Simulation summary

crystal, system, functional, remark, defect level (+2/+1) above EV of a-InGa3Zn2O8 [eV]
near-interfacial O_i defect in an a-HfO2/a-InGa3Zn2O8 stack, "3.1 Å from interface 1 in a-HfO2, coordinated by 1 Hf and 2 O in the +2 charge state and by 4 Hf in the -2 charge state", r²SCAN, one site in one model; the glass itself may hold the carrier; the defect moves or rebonds away from this site; its depth differs with its charge; the same calculation in HSE06 missed its lab check, 0.54